1. vapor-phase AlCl3(CO) splitting into neutral AlCl3 and CO fragments: CCSD(T)//ωB97X-D3(BJ) (remark: not checked against measurements) D_0 0.47 eV
2. 2H-MoS2 (space group P63/mmc), interstitial As: r2SCAN+rVV10 with HSE06 band edges (remark: a lower state may be missing; a charge may not be stable; a further charge may be stable) highest stable charge state 3 e
3. NiSi2 (nickel disilicide) (space group Fm-3m), free-standing 1.26 nm thick (100) film, 9-atomic-layer slab, Si termination on both surfaces, 300 K, current ∥ [001]: PBEsol on rescaled r2SCAN geometries (remark: not checked against measurements) ballistic Landauer conductance per width 12.3 G₀/nm, ballistic conductance per unit area 0.760 ×10¹⁵ S/m², area-normalized ballistic conductance relative to bulk 1.38, conductivity ratio σ/σ_bulk assuming equal, constant relaxation times 1.36
4. Mo on Al's site in a stack of amorphous Al2O3 between Mo(110) electrodes with 6.2 more O per nm², site in the amorphous Al2O3 film with 4 O bonds, 9.5 Å from the electrode's outermost plane at interface 2, 8.9×10¹³ cm⁻²: HSE06 (remark: one site in one model; includes a wider rearrangement of the stack; a hybrid's energy for a metal is a doubtful reference; not checked against measurements) formation energy at the electrode's Fermi level (against bcc Mo and fcc Al) 5.19 eV
5. Ge(111) surface covered with adsorbed hydrogen, reaction SiH4(g) + H* → SiH3* + H2(g) (exchange with a surface group; the molecule's Si atom gives one of its own H atoms to the leaving group, and takes the surface's) at a surface Ge atom, cell cross-section 1.25 nm² parallel to the surface: ωB97M-V//r2SCAN+rVV10 with a CCSD(T) cluster correction (remark: not checked against measurements) adsorption energy prior to reaction, negative for binding -0.18 eV, overall reaction energy, from separated reactants to separated products -0.29 eV, reaction energy to the adsorbed product state, referenced to the separated reactants, before desorption -0.34 eV, desorption energy of the volatile product 0.05 eV
6. amorphous GaZnO_x (Ga/Zn = 1/5), Zn atom (neighbours O at 1.95, 1.97, 1.98 and 2.10 Å; nearest metal Zn at 2.69 Å; 5.27 Å from the defect) at an O vacancy (charge +1; the missing O was bonded to 4 Zn; nearest metals Zn at 1.8 Å, Zn at 1.9 Å, Zn at 2.4 Å, Zn at 3.0 Å and Zn at 3.1 Å): HSE06 on r2SCAN geometries (remark: not checked against measurements; a learned potential made the glass; the isotropic part lacks core polarization; this form is never the stable one in HSE06) isotropic HFCC of ⁶⁷Zn 9.6 MHz, principal ⁶⁷Zn hyperfine coupling constant of smallest magnitude 9.0 MHz, principal value of A(⁶⁷Zn) with the second-largest magnitude 9.2 MHz, principal ⁶⁷Zn hyperfine coupling constant of largest magnitude 10.5 MHz
7. a-InGaZnO4 model prepared by cooling at 3 K/ps, O atom (bonded to 1 In, 1 Ga and 1 Zn; 3.66 Å from the defect) at an O vacancy (charge 0; the missing O was bonded to 2 In, 1 Ga and 1 Zn; nearest metals Ga at 1.5 Å, Zn at 1.8 Å, In at 2.0 Å, In at 2.5 Å and Zn at 3.3 Å): LAK on r2SCAN geometries (remark: such values missed their lab check; a learned potential made the glass; the sign means little, as η is near 1) ¹⁷O quadrupole coupling constant (C_Q) 2.96 MHz
8. interstitial H near the interface of Hf0.5Zr0.5O2/SiO2 on Si(001), 4.8 Å into the amorphous Hf0.5Zr0.5O2 from interface 2, the first interface of SiO2 with Hf0.5Zr0.5O2, bonded to 1 O at charge +1, bonded to 1 Hf + 2 Zr at charge -1: HSE06 (remark: one site in one model; one charge is only metastable; the H stays a proton, with its electrons on the stack's own atoms; this method missed its lab check) mass-weighted displacement ΔQ between charge states +1 and 0 3.7 amu^½ Å